Computed values

Within DFT-PBEsol, Mg3ZnS3O (space group Amm2) (remark: doubtful: the cell and its end members may not have kept one structure) is found to have an energy relative to the composition-weighted average of Mg3ZnO4 and Mg3ZnS4 in their Cmmm forms of 42.66 meV/atom.